Computed values

A loss peak (mostly the antisymmetric C-H stretch of CH3 bonded to Si) in the infrared difference spectrum (after less before, reacting groups only, field normal to the surface, 20 cm-1 line width) of the step O-SiMe3* + AlCl3 → O-AlCl2* + SiMe3Cl (earlier: SiMe3(NMe2) binds at O-H and loses NMe2 as HNMe2) on α-cristobalite SiO2(101) surface with 4.9 single silanol groups per nm² (1.6 nm² cell) was studied in r2SCAN+rVV10 (remark: such values missed their lab check in r2SCAN+rVV10; the product may have lower forms), where its harmonic normal-mode frequency equals 3097 cm-1.